formula & symmetry & functional & ΔE$_{f}$ [eV atom⁻¹] \\
\hline
rhombohedral BaVCl$_{6}$ & #148 & PBEsol & -1.69 \\
rhombohedral Sc$_{2}$In$_{2}$C & #166 & PBEsol & -0.48 \\